* Sn_S in free-standing monolayer 2H-WS2: rev-vdW-DF2 (remark: not checked against measurements) formation energy when neutral (from α-Sn and α-S) 3.24 eV
* N on Se's site beside a vacancy of Se in the same plane in free-standing monolayer 2H-WSe2: HSE06 hybrid DFT (remark: a lower bound, as the guest's own compounds aren't counted; not checked against measurements) formation energy when neutral (W-rich, with N from N2 gas) 2.53 eV, formation energy when neutral (Se-rich, with N from N2 gas) 4.48 eV